Simulation summary

* InAlNAs [#25]: optB88-vdW electronic DOS in a window of about ±0.2 eV centered on the Fermi energy 0.242 states/eV per atom, average Fermi velocity 6.614 10⁵ m/s
* intermetallic Pt6AgIn [#123], +2% biaxial strain parallel to (110), zero out-of-plane strain: PBEsol electronic DOS in a window of about ±0.2 eV centered on the Fermi energy 0.933 states/eV per atom, energy relative to the unstrained structure 18.29 meV atom⁻¹, mean biaxial stress (tension positive) 9.025 GPa
* BaNi2As2 [I4/mmm], at 20 GPa: PBE electronic DOS in a window of about ±0.2 eV centered on the Fermi energy 0.546 states/eV per atom
* lanthanum palladium germanide (LaPd2Ge2) [#139], external pressure of 4 GPa: PBE electronic DOS in a window of about ±0.2 eV centered on the Fermi energy 0.551 states/eV per atom
* Ga2CO [R3m]: rSCAN electronic DOS in a window of about ±0.2 eV centered on the Fermi energy 0.115 states/eV per atom
* Ag2CuAl2 [Immm]: r2SCAN electronic DOS in a window of about ±0.2 eV centered on the Fermi energy 0.285 states/eV per atom
* Pt2Al3 [P-3m1], at 16 GPa: PBE electronic DOS in a window of about ±0.2 eV centered on the Fermi energy 0.162 states/eV per atom
* tungsten vanadium sulfide (WVS4) [#187], (0001) biaxial strain, ε = +1%: r²SCAN+D3(BJ) electronic DOS in a window of about ±0.2 eV centered on the Fermi energy 0.148 states/eV per atom, degree of spin polarisation around EF -61.15 %, largest on-site spin moment 0.870 Bohr magnetons
* ReSSe [#164], at the lattice parameters of WSSe: optB88-vdW electronic DOS in a window of about ±0.2 eV centered on the Fermi energy 0.866 states/eV per atom
* Ta5CN4 [#166]: PBE electronic DOS in a window of about ±0.2 eV centered on the Fermi energy 0.373 states/eV per atom
* HgTe2I [#51]: PBEsol electronic DOS in a window of about ±0.2 eV centered on the Fermi energy 0.422 states/eV per atom
* tin germanide (SnGe7) [#8], external pressure of 2 GPa: PBE+rVV10L electronic DOS in a window of about ±0.2 eV centered on the Fermi energy 0.035 states/eV per atom
* intermetallic TaTiCo6 [#187]: PW91 electronic DOS in a window of about ±0.2 eV centered on the Fermi energy 1.180 states/eV per atom
* TiMoN2 [P-6m2]: r2SCAN electronic DOS in a window of about ±0.2 eV centered on the Fermi energy 0.411 states/eV per atom, average Fermi velocity 4.364 10⁵ m/s
* hexagonal close-packed Ru, external pressure of 16 GPa: rSCAN electronic DOS in a window of about ±0.2 eV centered on the Fermi energy 0.743 states/eV per atom
* δ′-LiAl3, +1.5% axial strain along [111] at fixed cross-section: PBE electronic DOS in a window of about ±0.2 eV centered on the Fermi energy 0.318 states/eV per atom, average Fermi velocity 11.89 10⁵ m/s
* zinc-blende NbN [#216]: PW91 electronic DOS in a window of about ±0.2 eV centered on the Fermi energy 0.691 states/eV per atom, average Fermi velocity 3.751 10⁵ m/s, E − E_rocksalt 240.6 meV atom⁻¹
* HfZrNb2Si4 [Pmm2]: PBE electronic DOS in a window of about ±0.2 eV centered on the Fermi energy 0.439 states/eV per atom
* niobium tin platinum sulfide (NbSnPtS6) [#8], (010) biaxial strain, ε = -1.6%: PBE+D3(BJ) electronic DOS in a window of about ±0.2 eV centered on the Fermi energy 0.411 states/eV per atom, energy relative to the unstrained structure 3.125 meV atom⁻¹, mean biaxial stress (tension positive) -1.436 GPa
* tantalum chromium carbide (Ta4CrC5) [#166]: PBEsol electronic DOS in a window of about ±0.2 eV centered on the Fermi energy 0.360 states/eV per atom, degree of spin polarisation around EF 15.30 %, largest on-site spin moment 1.733 Bohr magnetons
* calcium gold silicide (CaAu2Si2) [#139]: BLYP electronic DOS in a window of about ±0.2 eV centered on the Fermi energy 0.284 states/eV per atom
* TiMoAlC [P-3m1]: PBE+rVV10L electronic DOS in a window of about ±0.2 eV centered on the Fermi energy 0.305 states/eV per atom
* InGaNAs [P3m1], +2.4% uniaxial strain along [0001]: LDA+SOC electronic DOS in a window of about ±0.2 eV centered on the Fermi energy 0.113 states/eV per atom
* titanium molybdenum nitride (TiMo3N4) [#10], +1.6% biaxial strain parallel to (001), zero out-of-plane strain: r2SCAN electronic DOS in a window of about ±0.2 eV centered on the Fermi energy 0.444 states/eV per atom, energy relative to the unstrained structure 11.25 meV atom⁻¹, mean biaxial stress (tension positive) 11.35 GPa
* Fe4CoPdNi2 [P4/mmm]: PW91 electronic DOS in a window of about ±0.2 eV centered on the Fermi energy 1.162 states/eV per atom, degree of spin polarisation around EF -76.88 %, largest on-site spin moment 2.832 Bohr magnetons
* lead ruthenium hafnium oxide (Pb2RuHfO6) [#87]: SCAN electronic DOS in a window of about ±0.2 eV centered on the Fermi energy 0.276 states/eV per atom, degree of spin polarisation around EF -100 %, largest on-site spin moment 1.398 Bohr magnetons
* CoCu [R-3m]: PBE electronic DOS in a window of about ±0.2 eV centered on the Fermi energy 0.936 states/eV per atom, average Fermi velocity 3.527 10⁵ m/s, degree of spin polarisation around EF -64.03 %, largest on-site spin moment 1.604 Bohr magnetons
* tantalum titanium silicide (TaTiSi2) [#65]: PBEsol (remark: doubtful) electronic DOS in a window of about ±0.2 eV centered on the Fermi energy 0.545 states/eV per atom
* copper gallium tin oxide (CuGaSn2O6) [#25]: PBEsol electronic DOS in a window of about ±0.2 eV centered on the Fermi energy 0.158 states/eV per atom, degree of spin polarisation around EF -58.98 %, largest on-site spin moment 0.145 Bohr magnetons
* delta-TiN, +1.5% axial strain along [110] at fixed cross-section: LDA electronic DOS in a window of about ±0.2 eV centered on the Fermi energy 0.395 states/eV per atom, average Fermi velocity 7.391 10⁵ m/s, energy relative to the unstrained structure 3.786 meV atom⁻¹, stress along the uniaxial loading direction (positive for tension) 8.583 GPa
* CaIrO3 [Cmcm]: RPBE electronic DOS in a window of about ±0.2 eV centered on the Fermi energy 0.600 states/eV per atom, degree of spin polarisation around EF -8.31 %, largest on-site spin moment 0.294 Bohr magnetons
* Hf2VCN2 [Imm2], -4.5% biaxial strain in the (010) plane, other dimensions held: rSCAN (remark: not the ground state; doubtful) electronic DOS in a window of about ±0.2 eV centered on the Fermi energy 0.439 states/eV per atom